{"formula": "LiBeAs", "sg": "P4/nmm", "xc": "DFT-r2SCAN", "energy above the convex hull [meV atom⁻¹]": 0.0, "atomization energy per atom [eV per atom]": 3.33, "crystal density [g/cc]": 3.49, "experiment": "density 3.41 g/cm³ (ZrSiS type, single crystal)"}
{"formula": "Y3Si6N11", "sg": "P4bm, #100", "xc": "DFT-r2SCAN", "energy above the convex hull [meV atom⁻¹]": 0.0, "atomization energy per atom [eV per atom]": 6.19, "crystal density [g/cc]": 4.12}